DFT results

Crystal & Space group & Case & Method & Remark & Result & experimental value \\
\hline
HfZr & P-6m2 & - & PBE & - & D_calc 9.742 g/cc; mean NN distance 3.166 Å; a 3.218 Å; c-axis lattice parameter 5.127 Å; minimum distance from Zr to any other atom 3.166 Å & - \\
Li2CuBr3 & P-3m1 & - & PBEsol & - & D_calc 4.504 g/cc; mean NN distance 2.675 Å; a 3.822 Å; c-axis lattice parameter 9.239 Å; average Li-site bond length (6 nearest neighbors) 2.713 Å & - \\
MgZnSi2O6 & Cm & - & r2SCAN & - & D_calc 4.134 g/cc; mean NN distance 1.730 Å; a 11.59 Å; lattice parameter b 2.806 Å; c-axis lattice parameter 6.354 Å; ∠(a, c) of the conventional cell 109.9 degrees & - \\
WHfO4 & P2/c & - & PBE & - & D_calc 9.885 g/cc; mean NN distance 2.028 Å; a 4.920 Å; lattice parameter b 5.773 Å; c-axis lattice parameter 5.056 Å; ∠(a, c) of the conventional cell 94.12 degrees & - \\
PbSn & Pmma & - & PBEsol & - & D_calc 7.108 g/cc; mean NN distance 2.888 Å; a 4.734 Å; lattice parameter b 4.768 Å; c-axis lattice parameter 6.748 Å; average Pb-site bond length (4 nearest neighbors) 2.940 Å & - \\
Li2DyIn & Fm-3m & - & PBE & - & D_calc 5.707 g/cc; mean NN distance 3.019 Å; a 6.972 Å; average Dy-site bond length (8 nearest neighbors) 3.019 Å & - \\
HfZr2O6 & C2 & - & PBEsol & - & D_calc 3.395 g/cc; mean NN distance 1.945 Å; a 10.66 Å; lattice parameter b 6.189 Å; c-axis lattice parameter 6.772 Å; ∠(a, c) of the conventional cell 90.16 degrees & - \\
B1 silver monochloride & - & ε_biax = +1.5% in the (110) plane & PBE & - & D_calc 5.360 g/cc; mean NN distance 2.794 Å; shortest Ag–X distance (X in the first shell) 2.794 Å; longest Ag–neighbour distance in the first coordination sphere 2.845 Å; perpendicular strain ε⊥ along the (110) normal -2.136 % & unstrained AgCl (cerargyrite, Fm-3m): density = 5.56 g/cm³ (given as specific gravity) \\
TaVO4 & Cmmm & - & PBEsol & - & D_calc 7.535 g/cc; mean NN distance 1.984 Å; a 6.549 Å; lattice parameter b 6.653 Å; c-axis lattice parameter 2.993 Å; average V-site bond length (6 nearest neighbors) 1.987 Å & - \\
MnZnS2 & P-6m2 & - & PBEsol & - & D_calc 3.944 g/cc; mean NN distance 2.363 Å; a 4.093 Å; c-axis lattice parameter 5.352 Å; average S-site bond length (5 nearest neighbors) 2.488 Å & - \\
CdZnSe2 & P-4m2 & - & PBE & - & D_calc 5.256 g/cc; mean NN distance 2.544 Å; a 4.198 Å; c-axis lattice parameter 6.018 Å; average Se-site bond length (4 nearest neighbors) 2.585 Å & - \\
Al2InGaO6 & R3 & - & PBEsol & - & D_calc 5.654 g/cc; mean NN distance 1.922 Å; a 5.035 Å; c-axis lattice parameter 13.43 Å; average Al-site bond length (6 nearest neighbors) 1.942 Å & - \\
LiAuTe & Cmcm & - & PBEsol & - & D_calc 8.075 g/cc; mean NN distance 2.823 Å; a 4.644 Å; lattice parameter b 7.878 Å; c-axis lattice parameter 7.452 Å; average Li-site bond length (6 nearest neighbors) 3.218 Å & - \\
copper difluoride & Pbca & - & rVV10 & not the ground state & D_calc 5.001 g/cc; mean NN distance 1.941 Å; a 4.733 Å; lattice parameter b 5.095 Å; c-axis lattice parameter 5.592 Å; average Cu-site bond length (4 nearest neighbors) 1.946 Å & CuF2 (P21/c): density = 4.85 g/cm³ \\
Sn2GeC & P3m1 & - & PBEsol & - & D_calc 6.171 g/cc; mean NN distance 2.308 Å; a 3.893 Å; c-axis lattice parameter 13.21 Å; average C-site bond length (4 nearest neighbors) 2.294 Å & - \\
FeNi2 & Cmcm & - & PBE & - & D_calc 8.566 g/cc; mean NN distance 2.484 Å; a 3.536 Å; lattice parameter b 10.69 Å; c-axis lattice parameter 3.554 Å & FeNi2 (awaruite, Pm-3m): density = 8.1 g/cm³ (natural mineral, specific gravity, minor Co, S and SiO2) \\